| compound | system | method | result |
|---|---|---|---|
| an isolated pair of neutral Ne and Y atoms | lowest electronic state found, spin-unrestricted | scalar-relativistic r2SCAN | ⟨S²⟩(R = 0.5 Å) 0.76; ⟨S²⟩(R = 0.6 Å) 0.76; ⟨S²⟩(R = 0.7 Å) 3.75; ⟨S²⟩(R = 0.8 Å) 3.75; ⟨S²⟩(R = 0.9 Å) 3.75; ⟨S²⟩(R = 1 Å) 0.82 |
| isolated neutral S–Cr atom pair | lowest electronic state found, spin-unrestricted | scalar-relativistic r2SCAN | ⟨S²⟩(R = 1.1 Å) 6.01; ⟨S²⟩(R = 1.2 Å) 6.01; ⟨S²⟩(R = 1.3 Å) 2.02; ⟨S²⟩(R = 1.4 Å) 6.02; ⟨S²⟩(R = 1.5 Å) 6.04; ⟨S²⟩(R = 1.6 Å) 6.06 |
| an isolated pair of neutral Cl and Tl atoms | lowest electronic state found, spin-unrestricted | scalar-relativistic r2SCAN | ⟨S²⟩(R = 0.3 Å) 2.01; ⟨S²⟩(R = 0.35 Å) 2.00; ⟨S²⟩(R = 0.4 Å) 2.01; ⟨S²⟩(R = 0.45 Å) 2.03; ⟨S²⟩(R = 0.5 Å) 2.01; ⟨S²⟩(R = 0.6 Å) 2.00 |
| an isolated pair of neutral N and Ag atoms | lowest electronic state found, spin-unrestricted | scalar-relativistic r2SCAN | ⟨S²⟩(R = 0.15 Å) 2.01; ⟨S²⟩(R = 0.2 Å) 2.01; ⟨S²⟩(R = 0.25 Å) 2.01; ⟨S²⟩(R = 0.3 Å) 2.01; ⟨S²⟩(R = 0.35 Å) 2.01; ⟨S²⟩(R = 0.4 Å) 2.01 |
| isolated neutral N–Bi atom pair | lowest electronic state found, spin-unrestricted | scalar-relativistic r2SCAN | ⟨S²⟩(R = 1.8 Å) 0.00; ⟨S²⟩(R = 2 Å) 0.67 |
| isolated neutral Al–Tl atom pair | lowest electronic state found, spin-unrestricted | scalar-relativistic r2SCAN | ⟨S²⟩(R = 0.25 Å) 0.00; ⟨S²⟩(R = 0.3 Å) 0.00; ⟨S²⟩(R = 0.35 Å) 0.00; ⟨S²⟩(R = 0.4 Å) 0.00; ⟨S²⟩(R = 0.45 Å) 0.00; ⟨S²⟩(R = 0.5 Å) 0.00 |
| isolated neutral Xe–Bi atom pair | lowest electronic state found, spin-unrestricted | scalar-relativistic r2SCAN | ⟨S²⟩(R = 1.5 Å) 0.76; ⟨S²⟩(R = 1.6 Å) 0.76; ⟨S²⟩(R = 1.8 Å) 0.76; ⟨S²⟩(R = 2 Å) 0.75; ⟨S²⟩(R = 2.2 Å) 0.75; ⟨S²⟩(R = 2.4 Å) 0.75 |
| isolated neutral Be–I atom pair | lowest electronic state found, spin-unrestricted | scalar-relativistic r2SCAN | ⟨S²⟩(R = 1 Å) 0.75; ⟨S²⟩(R = 1.1 Å) 0.75; ⟨S²⟩(R = 1.2 Å) 0.75; ⟨S²⟩(R = 1.3 Å) 0.75; ⟨S²⟩(R = 1.4 Å) 0.75; ⟨S²⟩(R = 1.5 Å) 0.75 |
| isolated neutral Br–Sr atom pair | lowest electronic state found, spin-unrestricted | scalar-relativistic r2SCAN | ⟨S²⟩(R = 2.2 Å) 0.75; ⟨S²⟩(R = 2.4 Å) 0.75 |
| isolated neutral O–Mg atom pair | lowest electronic state found, spin-unrestricted | scalar-relativistic r2SCAN | ⟨S²⟩(R = 0.7 Å) 0.00; ⟨S²⟩(R = 0.8 Å) 0.00; ⟨S²⟩(R = 0.9 Å) 0.00; ⟨S²⟩(R = 1 Å) 0.48; ⟨S²⟩(R = 1.1 Å) 0.66; ⟨S²⟩(R = 1.2 Å) 0.57 |
| isolated neutral Fe–Ir atom pair | lowest electronic state found, spin-unrestricted | scalar-relativistic r2SCAN | ⟨S²⟩(R = 0.3 Å) 0.76; ⟨S²⟩(R = 0.35 Å) 0.75; ⟨S²⟩(R = 0.4 Å) 3.75; ⟨S²⟩(R = 0.45 Å) 3.76; ⟨S²⟩(R = 0.5 Å) 3.76; ⟨S²⟩(R = 0.6 Å) 3.76 |
| isolated neutral Br–Lu atom pair | lowest electronic state found, spin-unrestricted | scalar-relativistic r2SCAN | ⟨S²⟩(R = 0.8 Å) 0.00; ⟨S²⟩(R = 0.9 Å) 2.00; ⟨S²⟩(R = 1 Å) 1.01; ⟨S²⟩(R = 1.1 Å) 2.21; ⟨S²⟩(R = 1.2 Å) 2.55; ⟨S²⟩(R = 1.3 Å) 2.01 |
| an isolated pair of neutral Mn and Rh atoms | lowest electronic state found, spin-unrestricted | scalar-relativistic r2SCAN | ⟨S²⟩(R = 2 Å) 6.60 |
| isolated neutral Ru–I atom pair | lowest electronic state found, spin-unrestricted | scalar-relativistic r2SCAN | ⟨S²⟩(R = 2.4 Å) 3.77 |
| isolated neutral Ge–Pt atom pair | lowest electronic state found, spin-unrestricted | scalar-relativistic r2SCAN | ⟨S²⟩(R = 0.8 Å) 2.01; ⟨S²⟩(R = 0.9 Å) 2.01; ⟨S²⟩(R = 1 Å) 2.01; ⟨S²⟩(R = 1.1 Å) 2.01; ⟨S²⟩(R = 1.2 Å) 0.00; ⟨S²⟩(R = 1.3 Å) 0.00 |
| isolated neutral Na–Pb atom pair | lowest electronic state found, spin-unrestricted | scalar-relativistic r2SCAN | ⟨S²⟩(R = 1.2 Å) 3.75; ⟨S²⟩(R = 1.3 Å) 3.75; ⟨S²⟩(R = 1.4 Å) 3.75; ⟨S²⟩(R = 1.5 Å) 3.75; ⟨S²⟩(R = 1.6 Å) 3.75; ⟨S²⟩(R = 1.8 Å) 3.75 |
| isolated neutral Li–Ag atom pair | lowest electronic state found, spin-unrestricted | scalar-relativistic r2SCAN | ⟨S²⟩(R = 0.1 Å) 2.00; ⟨S²⟩(R = 0.125 Å) 2.00; ⟨S²⟩(R = 0.15 Å) 2.00; ⟨S²⟩(R = 0.2 Å) 2.00; ⟨S²⟩(R = 0.25 Å) 0.00; ⟨S²⟩(R = 0.3 Å) 0.00 |
| isolated neutral F–Tc atom pair | lowest electronic state found, spin-unrestricted | scalar-relativistic r2SCAN | ⟨S²⟩(R = 0.2 Å) 2.00; ⟨S²⟩(R = 0.25 Å) 2.00; ⟨S²⟩(R = 0.3 Å) 2.00; ⟨S²⟩(R = 0.35 Å) 2.00; ⟨S²⟩(R = 0.4 Å) 2.01; ⟨S²⟩(R = 0.45 Å) 2.01 |
| isolated neutral Co–Sb atom pair | lowest electronic state found, spin-unrestricted | scalar-relativistic r2SCAN | ⟨S²⟩(R = 0.3 Å) 0.00; ⟨S²⟩(R = 0.35 Å) 2.03; ⟨S²⟩(R = 0.4 Å) 0.00; ⟨S²⟩(R = 0.45 Å) 2.01; ⟨S²⟩(R = 0.5 Å) 2.01; ⟨S²⟩(R = 0.6 Å) 2.01 |
| isolated neutral Kr–Re atom pair | lowest electronic state found, spin-unrestricted | scalar-relativistic r2SCAN | ⟨S²⟩(R = 0.8 Å) 0.75; ⟨S²⟩(R = 0.9 Å) 0.75; ⟨S²⟩(R = 1 Å) 3.76; ⟨S²⟩(R = 1.1 Å) 0.76; ⟨S²⟩(R = 1.2 Å) 0.76; ⟨S²⟩(R = 1.3 Å) 0.76 |
| an isolated pair of neutral N and Zn atoms | lowest electronic state found, spin-unrestricted | scalar-relativistic r2SCAN | ⟨S²⟩(R = 1.5 Å) 0.83; ⟨S²⟩(R = 1.6 Å) 0.88; ⟨S²⟩(R = 1.8 Å) 3.77; ⟨S²⟩(R = 2 Å) 3.77 |
| isolated neutral Ca–Ir atom pair | lowest electronic state found, spin-unrestricted | scalar-relativistic r2SCAN | ⟨S²⟩(R = 1.3 Å) 0.76; ⟨S²⟩(R = 1.4 Å) 0.76; ⟨S²⟩(R = 1.5 Å) 0.76; ⟨S²⟩(R = 1.6 Å) 0.76; ⟨S²⟩(R = 1.8 Å) 0.76; ⟨S²⟩(R = 2 Å) 0.77 |
| isolated neutral Xe–La atom pair | lowest electronic state found, spin-unrestricted | scalar-relativistic r2SCAN | ⟨S²⟩(R = 2.4 Å) 1.47; ⟨S²⟩(R = 2.6 Å) 1.51; ⟨S²⟩(R = 2.8 Å) 1.55; ⟨S²⟩(R = 3 Å) 3.76; ⟨S²⟩(R = 3.25 Å) 3.75; ⟨S²⟩(R = 3.5 Å) 3.75 |
| isolated neutral Se–Ir atom pair | lowest electronic state found, spin-unrestricted | scalar-relativistic r2SCAN | ⟨S²⟩(R = 0.8 Å) 0.75; ⟨S²⟩(R = 0.9 Å) 0.75; ⟨S²⟩(R = 1 Å) 3.76; ⟨S²⟩(R = 1.1 Å) 3.76; ⟨S²⟩(R = 1.2 Å) 0.76; ⟨S²⟩(R = 1.3 Å) 0.76 |